First-principles data

## V2Se9 [C2/c]
r2SCAN+DMFT at 600 K, paramagnetic results
maximum instantaneous local moment along a single axis (DMFT): 1.75 μB
largest persistent on-site moment along one axis in the paramagnetic DMFT solution: 0.06 μB

## spinel CoFe$_2$O$_4$ [#227]
PBEsol+DMFT at 600 K, paramagnetic results
maximum instantaneous local moment along a single axis (DMFT): 4.76 μB
largest persistent on-site moment along one axis in the paramagnetic DMFT solution: 4.74 μB
paramagnetic DFT+DMFT gap: 4.1 eV

## trigonal Mg$_2$V$_3$S$_5$ [#164]
PBEsol+DMFT at 600 K, paramagnetic results
maximum instantaneous local moment along a single axis (DMFT): 3.03 μB
largest persistent on-site moment along one axis in the paramagnetic DMFT solution: 2.89 μB
paramagnetic DFT+DMFT gap: 0.9 eV

## monoclinic NaMg$_5$Ni$_2$O$_8$ [#12]
r2SCAN+DMFT at 600 K, paramagnetic results
maximum instantaneous local moment along a single axis (DMFT): 1.91 μB
largest persistent on-site moment along one axis in the paramagnetic DMFT solution: 1.88 μB

## trigonal BaFeO$_2$ [#152]
PBEsol+DMFT at 600 K, paramagnetic results
maximum instantaneous local moment along a single axis (DMFT): 3.80 μB
largest persistent on-site moment along one axis in the paramagnetic DMFT solution: 3.77 μB
paramagnetic DFT+DMFT gap: 1.5 eV

## cubic BaTcO$_3$ [#221], double counting: fixed, bands: r2scan, kelvin: 600
r2SCAN+DMFT at 600 K with a fixed double counting, paramagnetic results
maximum instantaneous local moment along a single axis (DMFT): 2.53 μB

## hexagonal KBa$_2$RuNb$_2$O$_9$ [#194]
PBEsol+DMFT at 600 K, paramagnetic results
maximum instantaneous local moment along a single axis (DMFT): 1.30 μB
largest persistent on-site moment along one axis in the paramagnetic DMFT solution: 0.12 μB
DMFT gap in the paramagnetic phase: 0.0 eV

## orthorhombic Ti$_2$Si$_2$O$_7$ [#43]
r2SCAN+DMFT at 600 K, paramagnetic results
maximum instantaneous local moment along a single axis (DMFT): 1.30 μB
largest persistent on-site moment along one axis in the paramagnetic DMFT solution: 0.98 μB
paramagnetic DFT+DMFT gap: 1.6 eV

## Ba3CrS5 [P63/mcm]
PBEsol+DMFT at 600 K, paramagnetic results
maximum instantaneous local moment along a single axis (DMFT): 3.29 μB
largest persistent on-site moment along one axis in the paramagnetic DMFT solution: 3.08 μB
paramagnetic DFT+DMFT gap: 0.0 eV

## SnVO4 [Cmmm]
PBEsol+DMFT at 600 K, paramagnetic results
maximum instantaneous local moment along a single axis (DMFT): 1.53 μB
largest persistent on-site moment along one axis in the paramagnetic DMFT solution: 1.01 μB
paramagnetic DFT+DMFT gap: 0.7 eV

## rhombohedral AlMo(BO$_3$)$_2$ [#155]
r2SCAN+DMFT at 600 K, paramagnetic results
maximum instantaneous local moment along a single axis (DMFT): 3.00 μB
largest persistent on-site moment along one axis in the paramagnetic DMFT solution: 2.90 μB
paramagnetic DFT+DMFT gap: 2.9 eV